Computed values

According to B3PW91, Al₃P₂As [P3m1, trigonal] (at 2 GPa) has a calculated VBM–CBM gap of 2.48 eV.
At the HSE06 level, MoPt₃ [Pmmm, orthorhombic] shows a density of states N(E) averaged over approximately EF ± 0.2 eV of 0.537 states/eV per atom, a mean carrier speed at the Fermi energy of 6.843 10⁵ m/s, an arithmetic mean of the Voigt and Reuss shear moduli of 137.7 GPa, an E_Hill of 357.7 GPa, a ΔE relative to Pmmn of 27.59 meV per atom and a Poisson's ratio (Voigt–Reuss–Hill average) of 0.299.